rev-vdW-DF2//r2SCAN+rVV10 gives an inhibitor layer of imidazole (bound by imidazole → imidazole*) on amorphous SiO2 surface bearing 4.1 OH groups per nm² (1.45 nm² of surface per supercell) (remark: r2SCAN+rVV10 missed its lab check on layers' densities and losses; one patch of a glass that a learned potential made; the slab has a lower form; this layer may not form) a saturation coverage θ_sat (filled until no sites remain or further molecules gain over 0.5 eV less than the first) of 4.1 molecules per nm².

ωB97M-V//r2SCAN+rVV10 gives an inhibitor layer of 1-hexyne (bound by BuCCH + H* → C6H11*) on amorphous Al2O3 surface bearing 7.2 OH groups per nm² (1.11 nm² of surface per supercell) (remark: r2SCAN+rVV10 missed its lab check on layers' densities and losses; one patch of a glass that a learned potential made; sensitive to the site; the slab has a lower form; this layer may not form) a saturation coverage θ_sat (filled until no sites remain or further molecules gain over 0.6 eV less than the first) of 4.5 molecules per nm².

optB88-vdW//r2SCAN+rVV10 gives an inhibitor layer of p-toluidine (bound by toluidine → C7H8N* + ½ H2) on clean ruthenium (0001) surface (1.57 nm² of surface per supercell) (remark: r2SCAN+rVV10 missed its lab check on layers' densities and losses) a saturation coverage θ_sat (filled until no sites remain or further molecules gain over 2.0 eV less than the first) of 1.9 molecules per nm².

rev-vdW-DF2//r2SCAN+rVV10 predicts that an inhibitor layer of methoxytrimethylsilane (bound by SiMe3(OMe) → SiC4H11O* + ½ H2) on bare Mo(110) (1.54 nm² cell) (remark: r2SCAN+rVV10 missed its lab check on layers' densities and losses) has a saturation coverage θ_sat (filled until no sites remain or further molecules gain over 0.9 eV less than the first) of 2.6 molecules per nm².